Calculated properties

Task: estimate the HSE03 result for the (11-20) surface of hafnium nitride Hf3N4 (space group R-3m, no. 166) (d_slab = 8.5 Å).
Answer: ionization potential 3.68 eV

Task: estimate the r²SCAN result for the (100) surface of francium gold bromide Fr5AuBr4 (space group I4/mmm, no. 139) (d_slab = 10.3 Å).
Answer: ionization potential 4.50 eV

Q: What does HSE give for the (010) surface of Ag2HgGeS3Se (space group Cm, no. 8) (d_slab = 11.9 Å)?
A: The ionization potential is 6.58 eV.

Task: estimate the MGGAC result for a sheet of CdAt2 (space group R-3m) (4 layers).
Answer: ionization potential 6.39 eV

Task: estimate the HSE12s result for the (100) surface of Ba4PI5 (space group C2/m, no. 12) (d_slab = 10.1 Å).
Answer: ionization potential 5.14 eV

Q: What does HSE give for the (10-10) surface of gold rhodium oxide AuRhO2 (space group P6_3/mmc, no. 194) (d_slab = 10.6 Å)?
A: The ionization potential is 5.26 eV.

Task: estimate the HSE result for the (11-20) surface of Mg2Cd2S3Te (space group P3m1, no. 156) (d_slab = 6.3 Å).
Answer: ionization potential 6.04 eV

Q: What does vdW-DF2 give for the (100) surface of barium thorium silver selenide Ba2ThAg2Se5 (space group C2/m, no. 12) (d_slab = 6.3 Å)?
A: The ionization potential is 4.13 eV.

Q: What does HSE give for the (101) surface of rubidium calcium chloride RbCaCl3 (space group P4/mbm, no. 127) (d_slab = 4.4 Å)?
A: The ionization potential is 7.82 eV.

Q: What does r2SCAN+rVV10 give for an atomically thin sheet of tantalum molybdenum rhenium sulfide TaMoReS6?
A: The ionization potential is 5.75 eV.

Task: estimate the HISS result for the (001) surface of strontium copper indium sulfide SrCuInS3 (space group P2_1/m, no. 11) (d_slab = 8.1 Å).
Answer: ionization potential 5.83 eV

Q: What does GGA-PBEsol give for the (010) surface of Mg3S2Se (space group Cc, no. 9) (d_slab = 12.2 Å)?
A: The ionization potential is 6.38 eV.

Q: What does r²SCAN give for the (110) surface of strontium manganese zirconium nitride SrMnZrN3 (space group P2_1/m, no. 11) (d_slab = 9.0 Å) (remark: doubtful)?
A: The ionization potential is 2.96 eV.

Q: What does GGA-PBEsol give for the (010) surface of Sr2SbSnP (space group P2_1/m, no. 11) (d_slab = 4.4 Å)?
A: The ionization potential is 4.02 eV.

Task: estimate the WC result for the (11-20) surface of InGaNAs (space group P3m1) (3.8 Å film).
Answer: ionization potential 5.30 eV

Q: What does optB86b-vdW give for the (101) surface of CsPbCl2Br (space group P4/mbm, no. 127) (d_slab = 9.4 Å)?
A: The ionization potential is 6.05 eV.

Q: What does HSE give for the (100) surface of CaAl2Te4 (space group I422) (12.0 Å film)?
A: The ionization potential is 6.14 eV.

Q: What does HSE give for the (100) surface of AgZn2GaS4 (space group I-42m) (5.5 Å film)?
A: The ionization potential is 6.69 eV.

Task: estimate the HSE result for the (001) surface of PaCl4 (space group I41/amd) (5.6 Å film).
Answer: ionization potential 5.85 eV

Task: estimate the LDA result for the (110) surface of CsCl2 (space group I4/mmm) (10.0 Å film).
Answer: ionization potential 6.18 eV

Q: What does r²SCAN give for the (101) surface of Zr2N2O (space group I4/mmm, no. 139) (d_slab = 11.3 Å)?
A: The ionization potential is 5.06 eV.

Task: estimate the optPBE-vdW result for the (11-20) surface of Cd3ZnSTe3 (space group R3m, no. 160) (d_slab = 6.6 Å).
Answer: ionization potential 5.55 eV

Q: What does HSE give for the (001) surface of Ba2PN3 (space group P-1, no. 2) (d_slab = 12.5 Å)?
A: The ionization potential is 3.72 eV.

Task: estimate the r2SCAN+D4 result for the (010) surface of CsI2Br (space group Pnma) (13.1 Å film).
Answer: ionization potential 6.00 eV